First-principles data

Task: estimate the vdW-DF3-opt1 result for MgSc2O (space group R-3m, no. 166).
Answer: calculated electronic band gap 0.00 eV

Task: estimate the HSE03 result for Mo2CuAl (space group P4/mmm, no. 123) (on the lattice of Ti2CuAl).
Answer: lowest ω_opt(Γ) (< 0 if imaginary) 121.8 cm^-1

In experiments on Pt3Al (phase not stated), the density is 17.453 g/cm³ (X-ray).
Task: estimate the r²SCAN result for Pt3Al (space group Fm-3m).
Answer: ρ_calc 16.84 g cm⁻³, average distance from each atom to its closest neighbor 2.697 Å, cell parameter a 6.228 Å and mean distance d_avg of the 8 nearest atoms from the Pt site 2.697 Å

Task: estimate the GGA-PBEsol result for CsRbCd2P2 (space group P4mm) (+1.6% biaxial strain in the (001) plane, other dimensions held).
Answer: total energy per atom referenced to zero strain 3.255 meV/atom and average in-plane stress (σxx + σyy)/2 (tensile > 0) 1.131 GPa

Task: estimate the GGA-PBEsol result for Nb2Ag (space group I4/mmm, no. 139) (remark: doubtful: the cell is unstable against strain in DFT).
Answer: single-crystal elastic constant C11 282.6 GPa, single-crystal elastic constant C12 92.61 GPa, single-crystal elastic constant C13 122.6 GPa, single-crystal elastic constant C33 251.5 GPa and single-crystal elastic constant C44 65.82 GPa

Task: estimate the HSE result for NbAsS (space group Immm, no. 71) (+1.5% uniaxial strain along [001]).
Answer: calculated electronic band gap 0.00 eV

Q: What does HSE give for CrTiSiC3 (space group P3m1, no. 156)?
A: The magnetization M is 0.33 μB/atom.

Q: What does HSE give for MgTiN2 (space group R-3m, no. 166) (+1% biaxial strain in the (0001) plane)?
A: The cell parameter a is 3.028 Å, the lattice parameter c is 14.85 Å, the ρ_calc is 4.233 g cm⁻³, the average distance from each atom to its closest neighbor is 2.112 Å, the minimum first-shell distance around Ti is 2.079 Å and the longest Ti–X distance (X = first-shell neighbor) is 2.079 Å.

Q: What does GGA-PBEsol give for ordered Cd0.5Hg0.5Se0.25Te0.75 (space group Pmm2, no. 25)?
A: The calculated electronic band gap is 0.00 eV.

Task: estimate the PET-OMAD-S (machine-learned potential) result for BeZn4Se5 (space group R3m, no. 160).
Answer: average volume per atom 21.3 Å³/atom

Q: What does r²SCAN+D3(BJ)-ATM give for copper(II) sulfide (space group P6_3mc, no. 186) (-2.4% biaxial strain in the (0001) plane) (remark: doubtful)?
A: The total energy per atom referenced to zero strain is 7.822 meV/atom.

Task: estimate the r²SCAN+D4 result for CuAgSiSe3 (space group P2_1, no. 4).
Answer: electron effective mass 0.14 mₑ

Q: What does PET-OMat-S (machine-learned potential) give for InGa2NAs2 (space group Cm)?
A: The lowest ω_opt(Γ) (< 0 if imaginary) is 59.58 cm^-1.

Task: estimate the r²SCAN result for MnRhTe (space group F-43m, no. 216).
Answer: ΘD (elastic) 236.3 K

Task: estimate the GGA-PBEsol result for PbSnZn2Te4 (space group I-4).
Answer: reciprocal of the direction-averaged inverse hole effective mass 0.633 mₑ

Task: estimate the r²SCAN result for AgCd2InS4 (space group I-42m) (-3% biaxial strain in the (001) plane) (remark: without LO-TO splitting).
Answer: maximum zone-center phonon frequency (no LO-TO splitting) 321 cm^-1

Q: What does r²SCAN give for MgH4O2I2 (space group C2/m)?
A: The ΔHf is -1.22 eV per atom.

Task: estimate the GGA-PBEsol result for Ni4GaGe3 (space group Im-3m, no. 229).
Answer: ΔHf -0.19 eV per atom

Q: What does HSE give for ordered InP0.25As0.25Sb0.5 (space group Pmm2, no. 25) (at 3 GPa)?
A: The average volume per atom is 29.3 Å³/atom.

Task: estimate the MACE-MPA-0 (machine-learned potential) result for Ti6In2O (space group P4/mmm, no. 123).
Answer: ΔHf -0.74 eV per atom

Task: estimate the HSE result for PtAgCuAl3 (space group Pmm2).
Answer: electronic DOS in a window of about ±0.2 eV centered on the Fermi energy 0.313 states/eV per atom

Task: estimate the LDA result for Zr5W (space group C2/m, no. 12).
Answer: electronic DOS in a window of about ±0.2 eV centered on the Fermi energy 1.364 states/eV per atom

Task: estimate the GGA-PBEsol result for In2Ge2ScGaTe6 (space group C2, no. 5) (remark: doubtful: the cell and its end members may not have kept one structure).
Answer: energy relative to the composition-weighted average of InGeGaTe3 and InGeScTe3 in their Imm2 forms -4.438 meV/atom

Q: What does PET-OMAD-S (machine-learned potential) give for WCo2Al3 (space group P4/mmm, no. 123)?
A: The bulk elastic modulus is 187 GPa.